According to WC, Al9In3N2 (P-3m1) (on the lattice of Sc9In3N2) has a calculated E_gap of 0.00 eV. According to vdW-DF2, trigonal PdSeSnTe3 (P3m1) (+1.5% (0001) biaxial strain) has a calculated E_gap of 0.00 eV.